- A15 Nb3Al in Pm-3n: DFT (r2SCAN) shear modulus 32 GPa, Young modulus 90 GPa
- triclinic Li₂Ba₂Mg₂Al₂GeSiN₈ in #1: DFT (r2SCAN) shear modulus 79 GPa, Young modulus 192 GPa
- ilmenite cadmium metastannate in #148: DFT (r2SCAN) shear modulus 49 GPa, Young modulus 134 GPa
- trigonal TaWSe₄ in #164: r2SCAN+D4 shear modulus 30 GPa, Young modulus 74 GPa
- tetragonal Ta₄NbRe₅ in #139: DFT (r2SCAN) shear modulus 156 GPa, Young modulus 398 GPa
- Pt2PbSn in P-6m2: DFT-PBEsol shear modulus 40 GPa, Young modulus 110 GPa
- rhombohedral Al₃Cr₄TiO₁₂ in #148: DFT (r2SCAN) shear modulus 112 GPa, Young modulus 289 GPa
- hexagonal YGa₂ in #191: DFT (r2SCAN) shear modulus 63 GPa, Young modulus 151 GPa
- Be3Al4O9 in P-1: DFT (r2SCAN) shear modulus 137 GPa, Young modulus 336 GPa
- trigonal NaSrAlH₂F₄ in #150: r2SCAN+rVV10 shear modulus 26 GPa, Young modulus 65 GPa
- Heusler Co₂TiAl in #225: DFT (r2SCAN) shear modulus 123 GPa, Young modulus 299 GPa
- CuCrO2 in P63/mmc: r2SCAN+U shear modulus 57 GPa, Young modulus 155 GPa
- Na2HfO3 in C2/m: DFT (r2SCAN) shear modulus 62 GPa, Young modulus 153 GPa
- cubic Co₂NiSi in #216: DFT (r2SCAN) shear modulus 48 GPa, Young modulus 134 GPa
- orthorhombic BiPtTe in #29: DFT (r2SCAN) shear modulus 37 GPa, Young modulus 98 GPa
- NaCo2O4 in R-3m: DFT (r2SCAN) shear modulus 54 GPa, Young modulus 138 GPa